First-principles data

At the DFT (PBEsol) level, Ca2PtAu (Amm2) shows a density of states N(E) averaged over approximately EF ± 0.2 eV of 0.353 states/eV per atom and an avg. Fermi velocity vF of 6.344 10⁵ m/s. According to r2SCAN meta-GGA, WSe3 (tungsten triselenide) (Imma) has an E_f of -0.11 eV per atom. At the r²SCAN+D3(BJ) level, Sn4ZrS4Se6 (P3m1) shows a conduction-band effective mass of 0.49 m₀. According to vdW-DF3-opt2, Y2AuPd (Fm-3m) (remark: without LO-TO splitting) has a highest optical phonon frequency at Γ of 165 cm^-1.